DFT (r2SCAN) gives ScHfAl (space group P63/mmc) a net magnetization of 0.5 Bohr magnetons per atom.

r2SCAN+rVV10 predicts that Cs3Bi2Sb5 (space group P41) has a net magnetization of 0.0 Bohr magnetons per atom.

DFT (r2SCAN) predicts that Sc₁₁ZrO₁₆ (space group I4/mmm) has a net magnetization of 0.0 Bohr magnetons per atom.

DFT (r2SCAN) gives Hf₆TaN₇ (space group R3̄) a net magnetization of 0.0 Bohr magnetons per atom.

DFT (r2SCAN) predicts that CaLa3Te4 (space group Pm-3m) has a net magnetization of 0.0 Bohr magnetons per atom.

DFT (r2SCAN) gives CsRbGa₂TaO₅(AsO₄) (space group P2₁2₁2₁) a net magnetization of 0.0 Bohr magnetons per atom.

r2SCAN+rVV10 predicts that CaAgBiTe3 (space group P3m1) has a net magnetization of 0.0 Bohr magnetons per atom.

r2SCAN+rVV10 predicts that Y₂SeI₂ (space group P3̄m1) has a net magnetization of 0.0 Bohr magnetons per atom.

DFT (r2SCAN) predicts that ruthenium monosilicide (space group P6̄m2) has a net magnetization of 0.0 Bohr magnetons per atom.

DFT (r2SCAN) gives silver indium sulfide (space group R3̄m) a net magnetization of 0.0 Bohr magnetons per atom.

DFT (r2SCAN) predicts that iridium diphosphide (space group C2/c) has a net magnetization of 0.0 Bohr magnetons per atom.

r2SCAN+rVV10 gives yttrium oxyiodide (space group Pnma) a net magnetization of 0.0 Bohr magnetons per atom.

DFT (r2SCAN) predicts that CuMgHg₂GaTe₅ (space group C2) has a net magnetization of 0.0 Bohr magnetons per atom.

DFT (r2SCAN) predicts that TlAlSiO₄ (space group P6₃) has a net magnetization of 0.0 Bohr magnetons per atom.

DFT (r2SCAN) predicts that Sm₃BiO₃ (space group P4₂/mnm) (remark: 4f moments left out) has a net magnetization of 0.0 Bohr magnetons per atom.

DFT (r2SCAN) predicts that Li2C9Br (space group P-3m1) has a net magnetization of 0.0 Bohr magnetons per atom.